Computed values

Ir(hfac)(CO)2 adsorbed on Ir(111) precovered with 5.6 CO per nm², 1.61 nm² cell, hfac: hexafluoroacetylacetonate; rev-vdW-DF2; longest intra-adsorbate C-C bond length 1.55 angstrom; longest carbon-fluorine bond length in the adsorbate 1.36 angstrom